{"compound": "(010) La3Al3Si surface", "space_group": "Imm2", "system": "film thickness 6.6 Å", "method": "PBEsol", "theoretical band gap [eV]": 0.0}
{"compound": "LiVSi2O6", "space_group": "C2/c", "system": "(001) surface, 9.9 Å film", "method": "HSE06", "theoretical band gap [eV]": 2.6}
{"compound": "(100) LaAgOSe surface", "space_group": "P4/nmm", "system": "film thickness 10.2 Å", "method": "r2SCAN", "theoretical band gap [eV]": 1.2}
{"compound": "Hf2MnB2", "space_group": "P4/mbm", "method": "HSE06", "theoretical band gap [eV]": 0.0}